r2SCAN-D4//ωB97X-D3(BJ) gives the loss of SiH3 from Zr(SiH3)4 to give Zr(SiH3)3 in the gas phase (remark: not checked against measurements) a bond dissociation energy (BDE) at 0 K of 2.20 eV.
DFT (r2SCAN) predicts that the Σ49 (853)[-111] symmetric tilt grain boundary in fcc Rh has a radius of the largest empty sphere, measured to the nearest atom center of 2.21 Å.
rev-vdW-DF2//r2SCAN+rVV10 gives Cl2/α-cristobalite SiO2(101), single-silanol density 4.9 nm⁻² (molecularly adsorbed at 0.61 per nm²) (remark: the same calculation in r2SCAN+rVV10 missed its lab check) an E_ad (negative values indicate attraction to the surface) of -0.32 eV.
LC-ωPBE-D3(BJ)/SMD//B3LYP-D4 with no outer waters predicts that the aqueous conversion of [Ga(NH3)3(OH)(H2O)2]²⁺ (octahedral, singlet) to [Ga(NH3)3(OH)(H2O)]²⁺ (trigonal bipyramidal, singlet) (balanced by liquid water) (remark: not checked against measurements) has a Gibbs energy change under standard-state conditions at 25 °C of -7.5 kJ/mol.